r2SCAN meta-GGA run on Ba2Rh3PtSn4 [P-4m2] finished: per-atom electron population of the occupied Sn(5s) states = 1.5, centre of gravity of the occupied Sn 5s states with respect to the Fermi energy = -7.60 eV, per-atom electron population of the occupied Sn(5p) states = 2.8, centre of gravity of the occupied Sn 5p states with respect to the Fermi energy = -2.91 eV